Calculated properties

Task: estimate the OFR2 result for SrAg5 (F-43m) (at 0.5 GPa) (remark: doubtful).
Answer: density of electronic states g(E) within roughly 0.2 eV on either side of the Fermi level 0.493 states/eV per atom

Task: estimate the optPBE-vdW result for diyttrium carbide electride.
Answer: density of electronic states g(E) within roughly 0.2 eV on either side of the Fermi level 0.904 states/eV per atom and mean carrier speed at the Fermi energy 2.132 10⁵ m/s

Task: estimate the r2SCAN meta-GGA result for V2PdGa (P4/mmm).
Answer: density of electronic states g(E) within roughly 0.2 eV on either side of the Fermi level 0.881 states/eV per atom, mean carrier speed at the Fermi energy 3.454 10⁵ m/s, directionally averaged bare plasma frequency 5.431 eV, intraband plasma energy for polarisation parallel to the basal plane 5.831 eV, c-axis Drude plasma frequency 4.527 eV and orientationally averaged ρλ figure of merit 7.496 10⁻¹⁶ Ω m²

Task: estimate the rVV10 result for HfMoS3Te (P3m1) (biaxially strained by +0.8% in the (0001) plane).
Answer: density of electronic states g(E) within roughly 0.2 eV on either side of the Fermi level 0.364 states/eV per atom, strain-induced change in total energy 1.684 meV atom⁻¹ and direction-averaged in-plane stress σip (positive for tension) 1.481 GPa

Task: estimate the HSE06 hybrid DFT result for Hf3N (P6_322).
Answer: density of electronic states g(E) within roughly 0.2 eV on either side of the Fermi level 0.181 states/eV per atom, Hill shear modulus 90.45 GPa, VRH-averaged elastic modulus E 229.3 GPa, elastic stiffness coefficient c11 279.7 GPa, elastic stiffness coefficient c12 115.8 GPa and elastic stiffness coefficient c13 91.06 GPa

Q: What does DFT-LDA give for AgGeP (R3m)?
A: The density of electronic states g(E) within roughly 0.2 eV on either side of the Fermi level is 0.327 states/eV per atom and the mean carrier speed at the Fermi energy is 7.572 10⁵ m/s.

Task: estimate the LDA+SOC result for Sc3IrIn2Al3 (P-62m).
Answer: density of electronic states g(E) within roughly 0.2 eV on either side of the Fermi level 0.403 states/eV per atom

Q: What does DFT-LDA give for TiNbWAl (P4mm)?
A: The density of electronic states g(E) within roughly 0.2 eV on either side of the Fermi level is 0.571 states/eV per atom and the mean carrier speed at the Fermi energy is 2.700 10⁵ m/s.

Q: What does DFT-LDA give for Mo5Ru (P4/mmm)?
A: The density of electronic states g(E) within roughly 0.2 eV on either side of the Fermi level is 1.058 states/eV per atom.

Task: estimate the HSE06 hybrid DFT result for TaHfSi (Fmmm).
Answer: density of electronic states g(E) within roughly 0.2 eV on either side of the Fermi level 0.450 states/eV per atom

Task: estimate the HSEsol result for Ni2Te (Cmcm).
Answer: density of electronic states g(E) within roughly 0.2 eV on either side of the Fermi level 0.561 states/eV per atom

Task: estimate the rev-vdW-DF2 result for Hf2SnS4TeSe (Cm) (applied [100]–[010] shear of +1.12%).
Answer: density of electronic states g(E) within roughly 0.2 eV on either side of the Fermi level 0.237 states/eV per atom, strain-induced change in total energy 0.101 meV atom⁻¹ and shear stress 0.120 GPa

Task: estimate the HSE06 hybrid DFT result for CoIr7 (Fm-3m).
Answer: density of electronic states g(E) within roughly 0.2 eV on either side of the Fermi level 0.561 states/eV per atom, DOS spin polarization near EF -7.51 %, Hill shear modulus 222.5 GPa, VRH-averaged elastic modulus E 551.0 GPa, elastic stiffness coefficient c11 575.9 GPa and elastic stiffness coefficient c12 238.4 GPa

Task: estimate the OFR2 result for CaY2InN (P4/mmm).
Answer: density of electronic states g(E) within roughly 0.2 eV on either side of the Fermi level 0.159 states/eV per atom

Q: What does r2SCAN+rVV10 give for MgZrCo (Cmcm)?
A: The density of electronic states g(E) within roughly 0.2 eV on either side of the Fermi level is 0.619 states/eV per atom.

Q: What does HSE06 hybrid DFT give for MgHfZrAg (P4mm)?
A: The density of electronic states g(E) within roughly 0.2 eV on either side of the Fermi level is 0.252 states/eV per atom and the mean carrier speed at the Fermi energy is 6.528 10⁵ m/s.

Task: estimate the AM05 result for RhSn2 (I4/mcm) (biaxially strained by -1% in the (001) plane).
Answer: density of electronic states g(E) within roughly 0.2 eV on either side of the Fermi level 0.398 states/eV per atom, strain-induced change in total energy 3.100 meV atom⁻¹ and direction-averaged in-plane stress σip (positive for tension) -2.505 GPa

Task: estimate the MS-B86bl result for VMoN (P4/nmm) (in the NbMoN lattice).
Answer: density of electronic states g(E) within roughly 0.2 eV on either side of the Fermi level 0.624 states/eV per atom

Task: estimate the r2SCAN meta-GGA result for LaScRu (P4/nmm).
Answer: density of electronic states g(E) within roughly 0.2 eV on either side of the Fermi level 0.700 states/eV per atom, directionally averaged bare plasma frequency 2.850 eV, intraband plasma energy for polarisation parallel to the basal plane 2.988 eV, c-axis Drude plasma frequency 2.550 eV, orientationally averaged ρλ figure of merit 20.87 10⁻¹⁶ Ω m² and basal-plane ρλ 18.86 10⁻¹⁶ Ω m²

Q: What does DFT-LDA give for BaMgPd2Cd2 (P-3m1)?
A: The density of electronic states g(E) within roughly 0.2 eV on either side of the Fermi level is 0.437 states/eV per atom.

Task: estimate the optB88-vdW result for Sr2CuO3 (Immm) (+2.4% biaxial strain in the (001) plane).
Answer: density of electronic states g(E) within roughly 0.2 eV on either side of the Fermi level 0.121 states/eV per atom, strain-induced change in total energy 9.100 meV atom⁻¹ and direction-averaged in-plane stress σip (positive for tension) 4.049 GPa

Q: What does DFT (PBEsol) give for AlSc3Ru2 (P4/mmm)?
A: The density of electronic states g(E) within roughly 0.2 eV on either side of the Fermi level is 0.503 states/eV per atom, the Hill shear modulus is 60.31 GPa, the VRH-averaged elastic modulus E is 154.9 GPa, the elastic stiffness coefficient c11 is 222.4 GPa, the elastic stiffness coefficient c12 is 75.22 GPa and the elastic stiffness coefficient c13 is 84.51 GPa.

Q: What does WC give for W2IrRh (P4/mmm)?
A: The density of electronic states g(E) within roughly 0.2 eV on either side of the Fermi level is 0.482 states/eV per atom and the mean carrier speed at the Fermi energy is 6.767 10⁵ m/s.

Task: estimate the r2SCAN+SOC result for La3Ga2 (I4/mmm) (in the La3Cd2 lattice).
Answer: density of electronic states g(E) within roughly 0.2 eV on either side of the Fermi level 1.213 states/eV per atom

Task: estimate the DFT (PBEsol) result for Zr3Ir2PdAl3 (P-62m).
Answer: density of electronic states g(E) within roughly 0.2 eV on either side of the Fermi level 0.454 states/eV per atom, Hill shear modulus 55.16 GPa, VRH-averaged elastic modulus E 149.0 GPa, elastic stiffness coefficient c11 256.9 GPa, elastic stiffness coefficient c12 105.0 GPa and elastic stiffness coefficient c13 156.5 GPa

Q: What does optB88-vdW give for Mg2YZn3 (P4/mmm) (remark: doubtful)?
A: The density of electronic states g(E) within roughly 0.2 eV on either side of the Fermi level is 0.494 states/eV per atom.

Q: What does optB88-vdW give for SrPt3P (I4mm) (in the CaPt3P lattice)?
A: The density of electronic states g(E) within roughly 0.2 eV on either side of the Fermi level is 0.618 states/eV per atom.

Task: estimate the LAK result for Mn2FeNi (Pmm2) (P = 4 GPa).
Answer: density of electronic states g(E) within roughly 0.2 eV on either side of the Fermi level 1.053 states/eV per atom and mean carrier speed at the Fermi energy 2.252 10⁵ m/s

Q: What does WC give for Zr4Al3 (P6/mmm)?
A: The density of electronic states g(E) within roughly 0.2 eV on either side of the Fermi level is 0.586 states/eV per atom.

Q: What does HSE06 hybrid DFT give for Y2SiS (R-3m)?
A: The density of electronic states g(E) within roughly 0.2 eV on either side of the Fermi level is 0.183 states/eV per atom, the mean carrier speed at the Fermi energy is 5.555 10⁵ m/s, the Hill shear modulus is 46.33 GPa, the VRH-averaged elastic modulus E is 114.7 GPa, the elastic stiffness coefficient c11 is 122.4 GPa and the elastic stiffness coefficient c12 is 44.61 GPa.

Q: What does HSE06 hybrid DFT give for Cu2CdPbSe2Te2 (Fmm2) (P = 2 GPa)?
A: The density of electronic states g(E) within roughly 0.2 eV on either side of the Fermi level is 0.045 states/eV per atom.

Task: estimate the HISS result for tetragonal Heusler Rh2FeSb.
Answer: density of electronic states g(E) within roughly 0.2 eV on either side of the Fermi level 0.221 states/eV per atom, DOS spin polarization near EF 4.89 % and largest on-site spin moment 3.434 Bohr magnetons